DFT results

According to r2SCAN meta-GGA, monoclinic BiScGeO$_{5}$ [C2/c] has a quadrupole coupling size (Sc) of 36.3 MHz, a highest NQR line (Sc) of 7.09 MHz, a field gradient Vzz (Ge) of 4.39 ×10²¹ V/m², a field gradient's asymmetry (Ge) of 1, a quadrupole coupling size (Ge) of 20.8 MHz and a highest NQR line (Ge) of 3.17 MHz.
According to r2SCAN meta-GGA, YNb6Sn6 [P6/mmm] has a formation energy of -0.4 eV per atom.
According to r2SCAN meta-GGA, Cu6AlSi [P4/mmm] (remark: metallic, and in good metals electrons carry most of the heat) has a bulk over shear modulus of 2.51, a longitudinal sound speed of 5.65 km/s, a transverse sound speed of 2.88 km/s, a mean sound speed of 3.23 km/s, a Debye temperature of 422 K and a minimum lattice thermal conductivity of 1.2 W/(m K).
According to r2SCAN+rVV10, LiZrCl4 [P2/m] has a computed band gap of 0.0 eV.
At the r2SCAN meta-GGA level, monoclinic ZrTi$_{2}$Pd$_{4}$Sb$_{4}$ [Pm] shows a states at the Fermi level of 0.23 per eV per atom.
According to r2SCAN+rVV10, monoclinic Rb$_{2}$Nb$_{3}$Cl$_{9}$ [C2/m] has a bulk over shear modulus of 3.31, a longitudinal sound speed of 2.55 km/s, a transverse sound speed of 1.18 km/s, a mean sound speed of 1.33 km/s, a Debye temperature of 134 K and a minimum lattice thermal conductivity of 0.31 W/(m K).
According to r2SCAN+U, orthorhombic MgFeSnO$_{4}$ [Imma] has a largest spin moment within a sphere of 3.48 μB and a best other order less best altermagnet of -3.0 meV per magnetic atom.
According to r2SCAN+rVV10, CaAl2Br8 [C2/c] has a field gradient Vzz (Ca) of -0.27 ×10²¹ V/m², a field gradient's asymmetry (Ca) of 0.72, a quadrupole coupling size (Ca) of 0.269 MHz, a highest NQR line (Ca) of 0.054 MHz, a field gradient Vzz (Al) of -1.39 ×10²¹ V/m² and a field gradient's asymmetry (Al) of 0.13.
According to r2SCAN+rVV10, tetragonal K$_{2}$AuCl$_{4}$ [P4/mmm] has a mean Bader charge (K) of 0.86 e, a mean Bader charge (Au) of 0.61 e and a mean Bader charge (Cl) of -0.58 e.
At the r2SCAN shifted to the HSE06 gap level, ZnSn2O5 [Cmcm] shows a refractive index at 589 nm (along a) of 1.89, a refractive index at 589 nm (along b) of 1.94 and a refractive index at 589 nm (along c) of 1.93.
According to r2SCAN+U, KVMoF6 [P312] has a computed least direct gap of 2.85 eV.
According to r2SCAN+rVV10, monoclinic CsAgCu$_{2}$S$_{2}$ [C2/m] has an electrons per atom (filled shells, S 3p) of 5.0 and a band centre from the valence band top (filled shells, S 3p) of -3.20 eV.
According to r2SCAN meta-GGA, hexagonal SrGaPO [P6$_{3}$mc] has a computed least direct gap slope with log volume of -3.74 eV and a hydrostatic bulk modulus of 72.0 GPa.
According to r2SCAN meta-GGA, the 99Ru Mössbauer spectrum of Ru2Zn3 [P4132] has an isomer shift against Ru metal (Ru) of -0.13 mm/s, a quadrupole coupling (Ru) of -0.52 mm/s, a field gradient Vzz (Ru) of -6.75 ×10²¹ V/m² and a field gradient's asymmetry (Ru) of 0.00.
At the r2SCAN+U level, monoclinic Bi$_{5}$Fe$_{2}$O$_{12}$ [C2/m] shows an elastic constant (C44) of 46.1 GPa, an elastic constant (C55) of 46.5 GPa, an elastic constant (C66) of 48.7 GPa, an elastic constant (C15) of 19.5 GPa, an elastic constant (C25) of -1.5 GPa and an elastic constant (C35) of -13.5 GPa.
According to r2SCAN+U, triclinic SrZnCo(PO$_{4}$)$_{2}$ [P$\bar{1}$] has an elastic constant (C24) of -7.9 GPa, an elastic constant (C25) of 8.1 GPa, an elastic constant (C26) of 5.8 GPa, an elastic constant (C34) of 4.8 GPa, an elastic constant (C35) of 7.8 GPa and an elastic constant (C36) of 3.8 GPa.